ZrPd2Pt (space group Cmcm) by r²SCAN => magnetization M 0.0 μB per atom
BiSeO2 (space group P-1) by r²SCAN+rVV10 => crystal density 7.58 g/cm3, energy above the lowest-energy combination of other phases 58 meV/atom, atomisation energy per atom 3.75 eV/atom
SmMnAlGe (space group Cmcm) by r²SCAN (remark: 4f moments left out) => maximum atomic magnetic moment μ_max 3.73 μB, net magnetization 0.00 T, magnitude of the spin polarisation of the Fermi-level density of states 0.00 %, energy advantage of parallel spin alignment over the best alternative arrangement -84 meV per magnetic atom
Sr12Ni4O19 (space group Pmmm) by r²SCAN => maximum atomic magnetic moment μ_max 0.63 μB, net magnetization 0.00 T, magnitude of the spin polarisation of the Fermi-level density of states 81 %